Compound & System & Functional & Remark & Result \\
\hline
orthorhombic Pca2_1 ZrO2 with Al and Gd on 3.12% and 3.12% of the cation sites and compensating V_O on 1.56% of the O sites & σ = 0, Zr30AlGdO63 SQS (one configuration), homogeneous P reversal through P4_2/nmc & LDA & not checked against measurements & switching barrier 18.5 meV per formula unit; energy of the reversed state relative to the start, with the dopants left in place 7.8 meV per formula unit; spontaneous polarization (half the charge switched along c) 46.8 μC/cm² \\
dissociation of adsorbed Rh(C2H5)F5 into adsorbed Rh(C2H4)F5 and H on Rh(111) & - & rev-vdW-DF2 & further bonds break past the saddle & C-H distance in the transition state (breaking bond) 1.65 Å; magnitude of the transition state's imaginary frequency (rigid slab) 876 cm-1; net Bader charge on the adsorbate in the transition state -1.24 e; zero-point correction to the forward barrier -0.17 eV \\